First-principles data

When Lu4Hf3O12 (P-1) is calculated with DFT (r2SCAN), the density is 9.88 g/cm³, the energy above competing phases is -20 meV/atom and the cohesive energy is 7.56 eV/atom.
We ran r2SCAN+rVV10 on PtSnTe (No. 29) and found that its shear modulus is 62 GPa and its Young's modulus is 157 GPa.
We ran r2SCAN+rVV10 on Sc4Bi3Te (No. 65) and found that its formation energy is -0.98 eV/atom.
We ran DFT (r2SCAN) on Ba4O3 (No. 166) and found that its root-mean-square Fermi velocity is 3.70 10⁵ m/s, its plasma frequency along a is 2.67 eV, its plasma frequency along b is 2.67 eV, its plasma frequency along c is 1.66 eV and its mean plasma frequency within the layers in r2SCAN is 2.67 eV.
We ran r2SCAN+rVV10 on rock-salt GaTe and found that its plasma frequency along a is 7.77 eV, its plasma frequency along b is 7.77 eV, its plasma frequency along c is 7.77 eV and its highest plasma frequency of any direction is 7.77 eV.
We ran DFT (r2SCAN) on La3Hg13 (No. 38) and found that its formation energy is -0.37 eV/atom.
When BaV4O9 (P2/c) is calculated with r2SCANh, the calculated least direct gap is 1.88 eV, the density is 4.82 g/cm³ and the energy above competing phases is 1 meV/atom.
We ran r2SCAN+rVV10 on In2Ga (201) (No. 12) and found that its work function is 4.02 eV.
When Sc5Pt2Sb (No. 140) is calculated with r2SCAN, for the best-conducting or the mean polarisation (remark: above a zero of ε1 at 2.37 eV that is too damped to count), the energy of the lowest plasmon for the best-conducting or the mean polarisation is 14.01 eV.
When InBi (210) (No. 225) is calculated with r2SCAN+rVV10, the work function is 4.16 eV.
When Sr3Ga3N5 (No. 2) is calculated with DFT (r2SCAN), the shear modulus is 49 GPa and the Young's modulus is 127 GPa.
When Fe13Si2 (11-2) (No. 2) is calculated with DFT (r2SCAN), the surface energy is 2.35 J/m2.